Calculated properties

Ti (P6_3/mmc, no. 194), kink in the densely packed steps, which alternate between type A and type B, on the (0001) facet, unreconstructed kinked (-1 3 -2 18) surface with 9.0 Å terraces and a kink every 7.2 Å, A/B step average, mean over Ti sites with CN = 9 (r_cut = 3.41 Å) by PBEsol => outward displacement from the bulk site (normal to the vicinal surface) -0.02 Å, mean change in its bond lengths from the bulk -0.2 %, centre of its occupied d states (relative to the Fermi level) -1.09 eV
Ir (Fm-3m, no. 225), step edge parallel to [1-12] between (110) terraces, average over 11-fold coordinated Ir atoms (neighbors within 3.25 Å) on the stepped (13 11 -1) surface with 13.3 Å wide terraces and unreconstructed single-layer steps by PBEsol => outward displacement from the bulk site (normal to the vicinal surface) 0.05 Å, mean change in its bond lengths from the bulk -0.4 %, centre of its occupied d states (relative to the Fermi level) -3.72 eV
Pt (Fm-3m, no. 225), step edge parallel to [010] between (100) terraces, 8-fold coordinated Pt atom (neighbors within 3.32 Å) on the stepped (301) surface with 5.9 Å wide terraces and unreconstructed single-layer steps by PBEsol => outward displacement from the bulk site (normal to the vicinal surface) -0.11 Å, mean change in its bond lengths from the bulk -1.8 %, centre of its occupied d states (relative to the Fermi level) -2.75 eV
Rh (Fm-3m, no. 225), (211) surface plane, slab thickness 15.5 Å, relaxed 1×1 surface cell, interlayer spacing at the cut 0.78 Å, Rh at a depth of 2.21 Å from the outermost atom by r2SCAN (remark: r2SCAN probably overstates the clean faces' magnetism) => outward displacement from the bulk site -0.03 Å, lateral displacement from the bulk site 0.00 Å, Bader charge 0.04 e, shortest Rh-Rh distance 2.588 Å
Mo (Im-3m, no. 229), step kink (step edge ∥ [-111]) on the (211) surface, Mo atom with coordination number 9 (cutoff 3.25 Å) on the unreconstructed (15 5 8) vicinal surface, kink spacing 8.1 Å, terrace width 10.6 Å by PBEsol => outward displacement from the bulk site (normal to the vicinal surface) -0.14 Å, mean change in its bond lengths from the bulk -2.0 %, centre of its occupied d states (relative to the Fermi level) -2.18 eV
BaSnO3 (Pm-3m, no. 221), (110) surface plane, cubic perovskite structure, 17.5 Å slab, relaxed in the 1×1 cell, a cut that shares one atomic plane's atoms between the two sides, with O outermost on both sides, for the Ba atom 0.97 Å below the outermost atom by r2SCAN (remark: may depend on the slab's thickness) => outward displacement from the bulk site 0.21 Å, lateral displacement from the bulk site 0.14 Å, Bader charge 1.59 e, shortest Ba-O distance 2.603 Å